Computed values

| crystal | symmetry | case | method | remark | electronic density of states near the Fermi level (within about 0.2 eV) [states/eV per atom] |
|---|---|---|---|---|---|
| TiRh2 | - | (010) film, about 8 Å thick | GGA-PBEsol | - | 0.804 |
| NiCuTe | - | (001) surface slab, thickness: approx. 12 Å, indexing: ordered cell, substitution: Ag for outermost Cu | GGA-PBEsol | - | 0.696 |
| InSnBi | P3m1 | (11-20) surface, 6.8 Å film | r²SCAN+SOC | doubtful | 0.333 |
| orthorhombic WNiAl (100) surface | No. 65 | d_slab = 8.1 Å | SOGGA | - | 0.903 |
| rhombohedral Sc3Rh4Zn (10-10) surface | No. 166 | d_slab = 6.4 Å | r²SCAN | - | 0.441 |
| RhPt | R-3m | (10-11) surface, 4.7 Å film | HSE | - | 0.872 |
| tetragonal TiPt8 | No. 139 | - | HSE | - | 0.739 |
| orthorhombic MgNiSi (010) surface | No. 62 | d_slab = 4.0 Å | GGA-PBEsol | - | 0.527 |